Simulation summary

Crystal; Space group; Case; Functional; Remark; Result
Ba2Sr2Cu; P4/mmm, no. 123; neutral barium monovacancy (12-fold site), 30-atom supercell; r2SCAN+rVV10; -; density of electronic states g(E) within roughly 0.4 eV on either side of the Fermi level 1.042 states/eV per atom
Hg3SSe2; Cm, no. 8; cadmium substituting for mercury (next to 1 S and 3 Se), sublattice concentration 1/18; PET-MAD-S 1.6 (machine-learned potential); -; substitution energy E_sub -1.06 eV
Fe5Sn; P2/m, no. 10; -; DFT-PBEsol; -; "unit cell dimension a 4.012 angstrom; lattice parameter b 3.116 angstrom; unit cell dimension c 6.288 angstrom; mass density 8.864 g/cm3; ⟨dNN⟩ 2.460 angstrom; mean separation ⟨d⟩ between tin and its 14 closest neighbors 2.729 angstrom"
(010) InCdBr3 surface; Pnma, no. 62; 8.1 Å slab; DFT (LDA); -; ionization potential (IP) 6.24 eV
LiCuIn2Se4; I-42m; neutral Se vacancy, 32-atom cell, from the pure elements; MS-B86bl; doubtful: it includes the strain energy of another functional's geometry; formation enthalpy 2.18 eV
LaAu2GaSn; P4/nmm; -; DFT-PBEsol; -; average volume per atom 22.0 Å3/atom
(0001) Mg2Ga surface; P63/mmc, no. 194; 14.4 Å slab; PBEsol+D3(BJ); -; density of electronic states g(E) within roughly 0.2 eV on either side of the Fermi level 0.396 states/eV per atom
Pd3Au12In; P4/mmm, no. 123; neutral palladium monovacancy (site 1 of 2), pure-element reservoirs, 32-atom supercell; DFT-HSE06; doubtful: it includes the strain energy of another functional's geometry; formation enthalpy 1.03 eV